Simulation summary

[SnI(H$_2$O)$_5$]+ in aqueous media (pentagonal pyramidal, singlet) was studied in ωB97M-V/SMD//B3LYP-D4 with no outer waters (remark: a structure keeps a stray imaginary mode), where its HOMO energy equals -8.982 eV, its LUMO energy (may be a diffuse state) equals 0.369 eV, its continuum solvation energy equals -319.1 kJ/mol and its dipole moment (origin at the center of mass) equals 9.60 D. Within ωB97M-V/SMD//B3LYP-D4 with no outer waters, [Pt(NH$_3$)$_3$(OH)]+ in aqueous media (square planar, singlet) is found to have a HOMO energy of -8.927 eV, a LUMO energy (may be a diffuse state) of 0.749 eV, a continuum solvation energy of -323.2 kJ/mol and a dipole moment (origin at the center of mass) of 10.17 D.